zinc-blende SiGe (F-43m), vacancy of Ge next to interstitial H, an ordered alloy, net spin 1 μB at charge 0 and 0 μB at charge -1 by r²SCAN (remark: the same atoms are lower as another defect; the spin is unsure; this method missed its lab check) => (−1/0) charge transition level above the VBM 0.29 eV, (−1/0) charge transition level below the CBM 0.48 eV
AlN(10-10), with one NH2 on each top Al and one H on each top N, band of the rock of NH2 bonded to Al (2 modes per cell) at the reacting site before the step N-H* + Hf(NEtMe)4 → N-Hf(NEtMe)3* + HNEtMe, 0.9 nm² cell by r²SCAN+rVV10 (remark: less sure, as it couples to atoms that were held) => intensity-weighted centroid of the harmonic frequencies 730 1/cm, harmonic freq. (deuterated, H → D) 554 1/cm